Computed values

[GGA-PBEsol] GeSb2Se2Te2, sheet, +2.25% uniaxial strain along a shortest lattice vector, other dimensions held: mean distance to the nearest neighbour = 2.834 Å, height between the outermost atoms = 10.62 Å, shortest distance from Se to its first shell of neighbours = 2.620 Å, longest distance from Se to its first shell of neighbours = 2.801 Å
[PET-OMat-S (machine-learned potential)] calcium lanthanum tantalum nitride (Ca2LaTaN4) (space group I-4m2), 6 GPa: volume = 14.0 Å³/atom